Q: What does HSE06 give for a free-standing 2D crystal of Sb2SeTe2 (both in-plane lattice constants changed by +3%) (remark: doubtful)?
A: The electron affinity is 4.48 eV.

Q: What does HSE06@PBE give for a free-standing 2D crystal of Hf2Sn2TeS3Se4?
A: The electron affinity is 5.78 eV.

Q: What does GGA-PBE give for a free-standing 2D crystal of TiCl3?
A: The electron affinity is 5.15 eV.

Task: estimate the PBE+D3(BJ) result for a free-standing 2D crystal of BaPbSn2F8 (both in-plane lattice constants changed by +3%).
Answer: electron affinity 1.67 eV

Task: estimate the GGA-PBE result for a sheet of CuI (-3% uniaxial strain in its plane, at right angles to a shortest lattice vector).
Answer: electron affinity 2.69 eV

Task: estimate the vdW-DF result for a sheet of WMoS4 (+3% uniaxial strain in its plane, at right angles to a shortest lattice vector).
Answer: electron affinity 4.54 eV

Q: What does GGA-PBEsol give for a free-standing 2D crystal of Sn2SSe?
A: The electron affinity is 3.35 eV.

Q: What does r²SCAN give for a free-standing 2D crystal of CdI2?
A: The electron affinity is 3.75 eV.

Task: estimate the GGA-PBEsol result for a sheet of AsSbI6.
Answer: electron affinity 3.96 eV

Task: estimate the revPBE result for a free-standing 2D crystal of W3Se5S (remark: doubtful).
Answer: electron affinity 3.44 eV

Q: What does GGA-PBEsol give for a free-standing 2D crystal of Bi3SbTe6?
A: The electron affinity is 4.44 eV.

Q: What does GGA-PBEsol give for a free-standing 2D crystal of Sn2SeTe?
A: The electron affinity is 3.48 eV.

Task: estimate the GGA-PBE result for a sheet of InGaTe2 (remark: doubtful).
Answer: electron affinity 4.10 eV

Task: estimate the GGA-PBEsol result for a free-standing 2D crystal of ZnSnBr6 (both in-plane lattice constants changed by +2%).
Answer: electron affinity 5.09 eV

Task: estimate the GGA-PBE result for a sheet of CaO.
Answer: electron affinity 1.32 eV

Task: estimate the HSE06 result for a free-standing 2D crystal of HgBr2.
Answer: electron affinity 4.44 eV